HSE06 predicts that AuLa3O6 (space group No. 10) has an onset of strong absorption (10 per μm) of 4.338 eV, a reflectance at 589 nm of 13.75 %, a refractive index at 589 nm of 2.179, an extinction coefficient at 589 nm of 0.000, a refractive index at 193 nm of 2.758 and an extinction coefficient at 193 nm of 0.720.